Simulation summary

When a surface Mo atom (bonded to H and 10 Mo; level with the adsorbate-free surface's top heavy atom; one of 2 alike) beside the adsorbed product of the step BH3 → BH2* + H* on clean (110) surface of molybdenum (coverage 0.89 per nm²) is calculated with r2SCAN+rVV10 (remark: the product may have lower forms), the bond length Mo-H is 2.03 Å, the shortest bond length Mo-Mo is 2.66 Å and the longest bond length Mo-Mo is 3.15 Å.

When an isolated sulfur atom on freestanding graphene with a one-ring, six-atom nanopore whose 6 rim carbons are replaced by oxygen is calculated with r2SCAN+rVV10 (remark: r2SCAN+rVV10 missed the one such barrier measured; assumes that the spin changes freely), the barrier to pass through the sheet from where it lands is 1.81 eV.

When a Zn atom (bonded to 5 O; 2.60 Å from the defect) at interstitial H (charge +1; as a hydroxyl; nearest metals In at 2.4 Å, Zn at 2.5 Å, Zn at 2.6 Å, In at 2.6 Å and Ga at 2.7 Å) in amorphous InGaZnO$_{4}$ is calculated with DFT-r2SCAN (remark: not checked against measurements; a learned potential made the glass; without the cell's charged background, about 0.2 eV higher per unit of positive charge; with the core hole its sign may differ), the initial-state Zn 1s binding-energy shift (relative to its element's mean in the defect-free film) is 0.04 eV and the initial-state Zn 1s binding-energy shift (relative to the same atom without the defect) is 0.35 eV.

We ran r2SCAN-D4/SMD//B3LYP-D4 on HF attack on a Ga(OH)$_{2}$(H$_{2}$O)-AsH$_{2}$ cluster representing GaAs with Ga–As bond rupture in aqueous medium (3 further explicit waters, etchant at 1 mol/L, a path on which the metal first binds the new group) (remark: this method missed its lab check; the change with temperature is unreliable; the metal has fewer neighbors than in many solids, so may react far more easily than its film; the metal may hold too few waters; ωB97M-V's barriers on metals are below measured ones) and found that its log10 of the Eyring rate per bond in s⁻¹ (80 °C, 1 mol/L of etchant) is 2.7.

When substitutional defect In_W in an unsupported 2H-WSe$_{2}$ sheet one monolayer thick is calculated with DFT-HSE06 (remark: a lower bound, as the guest's own compounds aren't counted; not checked against measurements), the formation energy when neutral (W-rich, with In from solid In) is 4.28 eV and the formation energy when neutral (Se-rich, with In from solid In) is 2.34 eV.

When host Al-O bond close to the interface of an amorphous HfO$_{2}$ film on amorphous Al$_{2}$O$_{3}$ (0.3 Å into the amorphous Al2O3 from interface 2, total charge 0, reaction: Al-O + H2O → Al-OH + H-O) is calculated with DFT-HSE06 (remark: one path at one site in one model; not checked against measurements), the forward barrier is 0.82 eV, the reverse barrier is 0.08 eV and the reaction energy (final less initial state) is 0.75 eV.

When inward diffusion of N at the Ni/Si-terminated NiSi(111) surface (axes b < a < c, 1.3 N atoms/nm², from its most stable site up to 2.15 Å deep to that 2.15 to 4.3 Å deep) is calculated with RPBE on rescaled rev-vdW-DF2 geometries (remark: not checked against measurements; a whole plane shifted sideways, so it may depend on the slab's size), the overall barrier (without zero-point energy) is 1.21 eV.

When the reaction CHC(C)O* → CCO* + CH* on Cu(111) is calculated with RPBE//rev-vdW-DF2 (remark: a lower path, on which other bonds change too, may exist), the activation barrier from the adsorbed reactant is 0.56 eV.

When the (102) facet of Al$_{3}$Nb in I4/mmm, No. 139 (axes: 3.8 × 3.8 × 8.6 Å) is calculated with optB88-vdW//rev-vdW-DF2 (remark: not checked against measurements), the surface energy is 2.23 J/m².

We ran LAK + Boltzmann transport with a constant mean free path on AlLu$_{2}$Ni$_{2}$ in Immm, No. 71 (r2SCAN structure, axes a < b < c) (remark: not checked against measurements) and found that its transverse orbital magnetoresistance Δρ/ρ (averaged over three axes, with field times mean free path at 100 T nm) is 1.8 %, its transverse orbital magnetoresistance Δρ/ρ (averaged over three axes, with field times mean free path at 1000 T nm) is 44 %, its longitudinal orbital magnetoresistance Δρ/ρ (averaged over three axes, with field times mean free path at 100 T nm) is 0.94 % and its longitudinal orbital magnetoresistance Δρ/ρ (averaged over three axes, with field times mean free path at 1000 T nm) is 20 %.

We ran CCSD(T)//ωB97X-D3(BJ) on the reaction ZrClBr(g) + e⁻ → ZrBr⁺(g) + Cl(g) + 2e⁻ (remark: not checked against measurements) and found that its thermochemical threshold energy at 0 K is 11.89 eV.

We ran DFT-r2SCAN on an O atom (bonded to 1 In and 2 Zn; to 2 In and 2 Zn without the defect; 3.17 Å from the defect) at interstitial H (charge -1; as a hydroxyl; nearest metals Zn at 2.4 Å, Zn at 2.5 Å, In at 2.6 Å, In at 2.6 Å and In at 3.1 Å) in amorphous phase of In-Ga-Zn-O with 5:1:6 cation stoichiometry (remark: not checked against measurements; a learned potential made the glass; it may ionize in a larger cell; metals trap two of the electrons, and in HSE06 such forms are almost never as stable as charge +1; includes a lasting rearrangement of the glass; without the cell's charged background, about 0.2 eV higher per unit of positive charge; with the core hole its sign may differ) and found that its initial-state O 1s binding-energy shift (relative to its element's mean in the defect-free film) is -0.72 eV and its initial-state O 1s binding-energy shift (relative to the same atom without the defect) is -0.74 eV.